Computed values

ordered W0.25Mo0.75S2 in Pmm2, #25, under biaxial strain of +3% in the (010) plane, other dimensions fixed | GFN1-xTB (tight binding) (remark: doubtful: it relaxed to a cell whose proportions differ from the given one's by over 8%) | ΔE vs. the undeformed cell: 19.10 meV atom⁻¹ | mean in-plane stress σ∥ (positive = tensile): 5.481 GPa
Ni6GaAl in P4/mmm, -3% biaxial strain in the (001) plane | PET-OMat-S (machine-learned potential) | ΔE vs. the undeformed cell: 15.16 meV atom⁻¹ | mean in-plane stress σ∥ (positive = tensile): -7.747 GPa
GeMgO6SiZn in R3, #146, -3% biaxial strain parallel to (0001) | PET-OMat-S+D3(BJ) (machine-learned potential) | ΔE vs. the undeformed cell: 27.17 meV atom⁻¹ | mean in-plane stress σ∥ (positive = tensile): -15.90 GPa
Mn3Ni3Sn2 in Pm, -1.2% uniaxial strain along [100] | MACE-MPA-0 (machine-learned potential) | ΔE vs. the undeformed cell: 0.895 meV atom⁻¹ | applied uniaxial stress (σ > 0 for tension): -1.730 GPa
Pb3Sn3S5Se in Cm, -4.5% biaxial strain in the (001) plane, other dimensions held | DFT-PBEsol (remark: doubtful: the cells may differ in a second way, such as a distortion that only some of them made, so their differences needn't come from the stated change) | ΔE vs. the undeformed cell: 51.26 meV atom⁻¹
AlCd3GaO8Sn in Cm, #8, under biaxial strain of +2% in the (010) plane, other dimensions fixed | DFT-PBE | ΔE vs. the undeformed cell: 9.610 meV atom⁻¹ | mean in-plane stress σ∥ (positive = tensile): 5.932 GPa
ordered InP0.2As0.8 in R3m, #160, [11-20], [1-100] shear strain component = +3.38% | DFT-PBEsol | ΔE vs. the undeformed cell: 2.933 meV atom⁻¹ | shear component of the stress tensor: 1.022 GPa
B4W in Immm, #71, -0.75% biaxial strain parallel to (001) | MACE-MPA-0 (machine-learned potential) | ΔE vs. the undeformed cell: 1.208 meV atom⁻¹ | mean in-plane stress σ∥ (positive = tensile): -3.013 GPa
ordered Sn0.25Si0.25Ge0.5 in P-4m2, #115, under biaxial strain of +2% in the (001) plane, other dimensions fixed | DFT (LDA) | ΔE vs. the undeformed cell: 8.670 meV atom⁻¹ | mean in-plane stress σ∥ (positive = tensile): 2.751 GPa
anatase-type ZrO2 in I41/amd, -2.25% uniaxial strain along [001], other dimensions held | MACE-MPA-0 (machine-learned potential) | ΔE vs. the undeformed cell: 4.643 meV atom⁻¹ | applied uniaxial stress (σ > 0 for tension): -4.479 GPa
GeHgSe2 in Pmn21, #31, under biaxial strain of +2.4% in the (001) plane, other dimensions fixed | PET-MAD-S 1.6+D3(BJ) (machine-learned potential) (remark: doubtful: it relaxed to a cell whose proportions differ from the given one's by over 8%) | ΔE vs. the undeformed cell: 5.540 meV atom⁻¹ | mean in-plane stress σ∥ (positive = tensile): 1.400 GPa
CuLiS2 in Pnnm, #58, -1.5% biaxial strain parallel to (010) | DFT-PBEsol | ΔE vs. the undeformed cell: 2.550 meV atom⁻¹ | mean in-plane stress σ∥ (positive = tensile): -1.617 GPa
O2Si in P6222, #180, -2% biaxial strain parallel to (11-20) | Vashishta (force field) | ΔE vs. the undeformed cell: 3.288 meV atom⁻¹ | mean in-plane stress σ∥ (positive = tensile): -2.009 GPa
CNa2O3 in C2/m, #12, -0.75% biaxial strain parallel to (001) | PET-OMat-S+D3(BJ) (machine-learned potential) | ΔE vs. the undeformed cell: 0.509 meV atom⁻¹ | mean in-plane stress σ∥ (positive = tensile): -0.941 GPa
CdPb3Se4 in C2/m, #12, +1.5% biaxial strain parallel to (100) | PET-MAD-S 1.6 (machine-learned potential) | ΔE vs. the undeformed cell: 2.276 meV atom⁻¹ | mean in-plane stress σ∥ (positive = tensile): 0.908 GPa
ordered Hf0.5Ti0.5O2 in Cm, #8, [010] axis strained by +2%, remaining dimensions unchanged | PET-OMat-S (machine-learned potential) | ΔE vs. the undeformed cell: 4.121 meV atom⁻¹ | applied uniaxial stress (σ > 0 for tension): 4.809 GPa